First-principles data

compound & symmetry & functional & result \\
\hline
calcium nickel copper arsenide CaNiCuAs₂ & I4̄m2, #119 & r²SCAN & unscreened free-carrier plasma energy ħω_p 4.18 eV; smallest eigenvalue of the unscreened plasma frequency tensor 4.09 eV; lowest bulk plasmon energy 16.15 eV; negative of the ratio of the real to the imaginary part of the permittivity at 633 nm 0.16; opaque-surface solar absorptance α_sol 49 %; visible transmittance T_vis at a film thickness of 10 nm 40 % \\
scandium hafnium rhodium silicide ScHfRh₄Si₂ & Amm2, #38 & r²SCAN & unscreened free-carrier plasma energy ħω_p 3.38 eV; smallest eigenvalue of the unscreened plasma frequency tensor 2.62 eV; lowest bulk plasmon energy 19.44 eV; opaque-surface solar absorptance α_sol 52 %; visible transmittance T_vis at a film thickness of 10 nm 24 %; hyperbolic window width 0.14 eV \\
BaLaAg4 & Pmmm & r²SCAN & unscreened free-carrier plasma energy ħω_p 4.03 eV; smallest eigenvalue of the unscreened plasma frequency tensor 3.34 eV; lowest bulk plasmon energy 8.80 eV; negative of the ratio of the real to the imaginary part of the permittivity at 633 nm 0.71; opaque-surface solar absorptance α_sol 38 %; visible transmittance T_vis at a film thickness of 10 nm 43 % \\
silver manganese oxide AgMnO₃ & Cmmm, #65 & r²SCAN+U & unscreened free-carrier plasma energy ħω_p 1.97 eV; smallest eigenvalue of the unscreened plasma frequency tensor 1.29 eV; lowest bulk plasmon energy 8.82 eV; opaque-surface solar absorptance α_sol 67 %; visible transmittance T_vis at a film thickness of 10 nm 44 %; hyperbolic window width 0.00 eV \\
MnPt2 & Cmcm & r²SCAN & unscreened free-carrier plasma energy ħω_p 3.99 eV; smallest eigenvalue of the unscreened plasma frequency tensor 3.25 eV; negative of the ratio of the real to the imaginary part of the permittivity at 633 nm 0.04; opaque-surface solar absorptance α_sol 37 %; visible transmittance T_vis at a film thickness of 10 nm 14 %; hyperbolic window width 0.00 eV \\
Zr₄Ni₃Rh intermetallic & Pmm2, #25 & r²SCAN & unscreened free-carrier plasma energy ħω_p 3.43 eV; smallest eigenvalue of the unscreened plasma frequency tensor 3.08 eV; lowest bulk plasmon energy 14.41 eV; negative of the ratio of the real to the imaginary part of the permittivity at 633 nm 0.06; opaque-surface solar absorptance α_sol 41 %; visible transmittance T_vis at a film thickness of 10 nm 22 % \\
Ta₅Nb₂Pt intermetallic & C2/m, #12 & r²SCAN & unscreened free-carrier plasma energy ħω_p 4.46 eV; smallest eigenvalue of the unscreened plasma frequency tensor 4.20 eV; lowest bulk plasmon energy 22.25 eV; negative of the ratio of the real to the imaginary part of the permittivity at 633 nm 0.36; opaque-surface solar absorptance α_sol 33 %; visible transmittance T_vis at a film thickness of 10 nm 20 % \\
MgCoGa intermetallic & Imma, #74 & r²SCAN & unscreened free-carrier plasma energy ħω_p 4.68 eV; smallest eigenvalue of the unscreened plasma frequency tensor 4.23 eV; lowest bulk plasmon energy 15.34 eV; negative of the ratio of the real to the imaginary part of the permittivity at 633 nm 0.25; opaque-surface solar absorptance α_sol 42 %; visible transmittance T_vis at a film thickness of 10 nm 25 % \\
Sr2CaAg3 & P-3m1 & r²SCAN & unscreened free-carrier plasma energy ħω_p 5.01 eV; lowest bulk plasmon energy 7.11 eV; negative of the ratio of the real to the imaginary part of the permittivity at 633 nm 0.01; opaque-surface solar absorptance α_sol 36 %; visible transmittance T_vis at a film thickness of 10 nm 40 %; hyperbolic window width 0.00 eV \\
MgCu2-type NdPt₂ & - & r²SCAN & unscreened free-carrier plasma energy ħω_p 3.38 eV; lowest bulk plasmon energy 12.08 eV; opaque-surface solar absorptance α_sol 39 %; visible transmittance T_vis at a film thickness of 10 nm 15 %; mean imaginary dielectric constant ε₂ due to interband transitions at wavelengths of 800 to 2500 nm 45 \\
La6Zn7 & R-3m & r²SCAN & unscreened free-carrier plasma energy ħω_p 3.02 eV; smallest eigenvalue of the unscreened plasma frequency tensor 2.81 eV; lowest bulk plasmon energy 11.39 eV; negative of the ratio of the real to the imaginary part of the permittivity at 633 nm 0.67; opaque-surface solar absorptance α_sol 30 %; visible transmittance T_vis at a film thickness of 10 nm 20 % \\
yttrium silver antimonide Y₆Ag₅Sb & Immm, #71 & r²SCAN & unscreened free-carrier plasma energy ħω_p 2.64 eV; smallest eigenvalue of the unscreened plasma frequency tensor 2.42 eV; lowest bulk plasmon energy 11.78 eV; negative of the ratio of the real to the imaginary part of the permittivity at 633 nm 0.20; opaque-surface solar absorptance α_sol 46 %; visible transmittance T_vis at a film thickness of 10 nm 40 % \\
Y₃Au₄Zn₇ intermetallic & C2/m, #12 & r²SCAN & unscreened free-carrier plasma energy ħω_p 3.86 eV; smallest eigenvalue of the unscreened plasma frequency tensor 3.10 eV; lowest bulk plasmon energy 12.68 eV; negative of the ratio of the real to the imaginary part of the permittivity at 633 nm 0.64; opaque-surface solar absorptance α_sol 33 %; visible transmittance T_vis at a film thickness of 10 nm 29 % \\
SrLaMg₂Ru intermetallic & P4/mmm, #123 & r²SCAN & unscreened free-carrier plasma energy ħω_p 4.42 eV; smallest eigenvalue of the unscreened plasma frequency tensor 3.47 eV; lowest bulk plasmon energy 12.47 eV; opaque-surface solar absorptance α_sol 43 %; visible transmittance T_vis at a film thickness of 10 nm 42 %; hyperbolic window width 0.00 eV \\
Ca₂Zn₃Bi₄ intermetallic & Cmce, #64 & r²SCAN+rVV10 & unscreened free-carrier plasma energy ħω_p 3.14 eV; smallest eigenvalue of the unscreened plasma frequency tensor 1.64 eV; lowest bulk plasmon energy 12.68 eV; opaque-surface solar absorptance α_sol 43 %; visible transmittance T_vis at a film thickness of 10 nm 14 %; hyperbolic window width 0.00 eV \\
BaZrZn4 & P6/mmm & r²SCAN & unscreened free-carrier plasma energy ħω_p 3.07 eV; smallest eigenvalue of the unscreened plasma frequency tensor 1.72 eV; lowest bulk plasmon energy 11.33 eV; opaque-surface solar absorptance α_sol 47 %; visible transmittance T_vis at a film thickness of 10 nm 25 %; hyperbolic window width 0.00 eV \\